Calculated properties

amorphous In-Ga-Zn oxide (In:Ga:Zn = 4:2:3), O atom (bonded to 1 In, 2 Ga and 1 Zn; 3.03 Å from the defect) at interstitial H (charge +1; as a hydroxyl; nearest metals Zn at 2.5 Å, Zn at 2.5 Å, In at 2.5 Å, Ga at 2.8 Å and Ga at 2.8 Å) by r²SCAN (remark: such values missed their lab check; a learned potential made the glass) => electric quadrupole coupling constant C_Q of the O-17 nucleus 2.75 MHz, EFG asymmetry parameter η 0.71
InGaZnO4 (amorphous), O atom (bonded to 1 In, 2 Ga and 1 Zn at 1.83 to 2.45 Å), quenched structure 7, no defects by LAK on r2SCAN geometries (remark: such values missed their lab check; a learned potential made the glass; the sign means little, as η is near 1) => electric quadrupole coupling constant C_Q of the O-17 nucleus 4.09 MHz
amorphous InGaZnO_x (In/Ga/Zn molar ratio 1/1/2), O atom (bonded to 2 Ga and 1 Zn at 1.81 to 1.91 Å), quenched structure 4, no defects by LAK on r2SCAN geometries (remark: such values missed their lab check; a learned potential made the glass) => electric quadrupole coupling constant C_Q of the O-17 nucleus 5.50 MHz
amorphous ternary oxide containing indium and zinc in a mole ratio of 1 to 3, O atom (bonded to 1 In and 3 Zn at 1.99 to 2.17 Å), quenched structure 3, no defects by r2SCAN with semicore states (remark: such values missed their lab check; a learned potential made the glass) => electric quadrupole coupling constant C_Q of the O-17 nucleus -2.49 MHz
amorphous ternary oxide containing indium and gallium in a mole ratio of 1 to 5, O atom (bonded to 1 In and 2 Ga; 3.58 Å from the defect) at interstitial H (charge -1; as a hydroxyl; nearest metals Ga at 2.3 Å, Ga at 2.4 Å, In at 2.6 Å, Ga at 2.8 Å and Ga at 3.0 Å) by r²SCAN (remark: such values missed their lab check; a learned potential made the glass; metals trap two of the electrons, and in HSE06 such forms are almost never as stable as charge +1) => electric quadrupole coupling constant C_Q of the O-17 nucleus 3.74 MHz, EFG asymmetry parameter η 0.79
amorphous InGaZnO_x (In/Ga/Zn molar ratio 2/2/1), O atom (bonded to 1 In and 2 Ga; 3.57 Å from the defect) at interstitial H (charge -1; as a hydroxyl; nearest metals Ga at 2.4 Å, Zn at 2.4 Å, Ga at 2.6 Å, In at 2.8 Å and Zn at 2.9 Å) by r²SCAN (remark: such values missed their lab check; a learned potential made the glass; it may ionize in a larger cell; metals trap two of the electrons, and in HSE06 such forms are almost never as stable as charge +1) => electric quadrupole coupling constant C_Q of the O-17 nucleus 5.14 MHz, EFG asymmetry parameter η 0.39
amorphous InGaZnO_x (In/Ga/Zn molar ratio 5/1/6), O atom (bonded to 4 In at 2.10 to 2.60 Å), quenched structure 1, no defects by r2SCAN with semicore states (remark: such values missed their lab check; a learned potential made the glass) => electric quadrupole coupling constant C_Q of the O-17 nucleus 3.52 MHz
amorphous In-Ga-Zn oxide (In:Ga:Zn = 1:3:2), O atom (bonded to 2 Ga and 2 Zn at 1.89 to 2.19 Å), defect-free, quenched sample 5 by r2SCAN with semicore states (remark: such values missed their lab check; a learned potential made the glass; the sign means little, as η is near 1) => electric quadrupole coupling constant C_Q of the O-17 nucleus -1.62 MHz
amorphous In-Ga-Zn oxide (In:Ga:Zn = 2:1:1), O atom (bonded to 2 In and 1 Ga; 3.41 Å from the defect) at interstitial H (charge -1; as a hydroxyl; nearest metals Zn at 2.3 Å, In at 2.6 Å, In at 2.7 Å, In at 3.0 Å and In at 3.0 Å) by HSE06 on r2SCAN geometries (remark: such values missed their lab check; a learned potential made the glass; it may ionize in a larger cell; metals trap two of the electrons, and in HSE06 such forms are almost never as stable as charge +1) => electric quadrupole coupling constant C_Q of the O-17 nucleus 5.54 MHz
amorphous InGaZnO_x (In/Ga/Zn molar ratio 3/1/1), O atom (bonded to 3 In and 1 Ga; 3.61 Å from the defect) at an O vacancy holding one H (charge -1; as H on metal; the missing O was bonded to 3 In; nearest metals In at 1.8 Å, In at 1.9 Å, In at 2.1 Å, Ga at 3.5 Å and In at 3.7 Å) by HSE06 on r2SCAN geometries (remark: such values missed their lab check; a learned potential made the glass; it may ionize in a larger cell; metals trap two of the electrons, and in HSE06 such forms are almost never as stable as charge +1) => electric quadrupole coupling constant C_Q of the O-17 nucleus 1.95 MHz
Ga2O3 (amorphous), O atom (bonded to 3 Ga; 3.77 Å from the defect) at an O vacancy holding one H (charge +1; as H on metal; the missing O was bonded to 3 Ga; nearest metals Ga at 1.8 Å, Ga at 2.0 Å, Ga at 2.9 Å, Ga at 3.0 Å and Ga at 3.4 Å) by r²SCAN (remark: such values missed their lab check; a learned potential made the glass) => electric quadrupole coupling constant C_Q of the O-17 nucleus 5.18 MHz, EFG asymmetry parameter η 0.75
amorphous ternary oxide containing gallium and zinc in a mole ratio of 1 to 1, O atom (bonded to 1 Ga and 3 Zn; 2.87 Å from the defect) at an O vacancy holding one H (charge -1; as H on metal; the missing O was bonded to 2 Ga and 1 Zn; nearest metals Ga at 1.9 Å, Zn at 1.9 Å, Ga at 2.4 Å, Zn at 3.2 Å and Ga at 3.3 Å) by LAK on r2SCAN geometries (remark: such values missed their lab check; a learned potential made the glass; metals trap two of the electrons, and in HSE06 such forms are almost never as stable as charge +1) => electric quadrupole coupling constant C_Q of the O-17 nucleus 3.08 MHz
amorphous In-Ga oxide (In:Ga = 1:1), O atom (bonded to 2 In and 1 Ga; 3.56 Å from the defect) at interstitial H (charge -1; as a hydroxyl; nearest metals In at 2.6 Å, In at 2.7 Å, Ga at 2.8 Å, In at 2.8 Å and In at 3.0 Å) by r²SCAN (remark: such values missed their lab check; a learned potential made the glass; the structure isn't a minimum in HSE06; metals trap two of the electrons, and in HSE06 such forms are almost never as stable as charge +1; includes a lasting rearrangement of the glass) => electric quadrupole coupling constant C_Q of the O-17 nucleus 4.81 MHz, EFG asymmetry parameter η 0.69
amorphous In-Ga-Zn oxide (In:Ga:Zn = 1:4:1), O atom (bonded to 3 Ga; 2.69 Å from the defect) at an O vacancy holding one H (charge -1; as H on metal; the missing O was bonded to 1 In and 2 Ga; nearest metals Ga at 1.4 Å, In at 1.9 Å, Ga at 2.1 Å, In at 3.4 Å and Ga at 3.5 Å) by HSE06 on r2SCAN geometries (remark: such values missed their lab check; a learned potential made the glass; metals trap two of the electrons, and in HSE06 such forms are almost never as stable as charge +1) => electric quadrupole coupling constant C_Q of the O-17 nucleus 5.49 MHz
amorphous InGaZnO_x (In/Ga/Zn molar ratio 1/2/1), O atom (bonded to 1 Ga and 2 Zn at 1.88 to 1.95 Å), quenched structure 4, no defects by r²SCAN (remark: such values missed their lab check; a learned potential made the glass) => electric quadrupole coupling constant C_Q of the O-17 nucleus 4.97 MHz, EFG asymmetry parameter η 0.32
amorphous In-Ga-Zn oxide (In:Ga:Zn = 3:1:2), O atom (bonded to 1 Ga and 2 Zn at 1.84 to 2.02 Å), defect-free, quenched sample 3 by r²SCAN (remark: such values missed their lab check; a learned potential made the glass) => electric quadrupole coupling constant C_Q of the O-17 nucleus -4.44 MHz, EFG asymmetry parameter η 0.80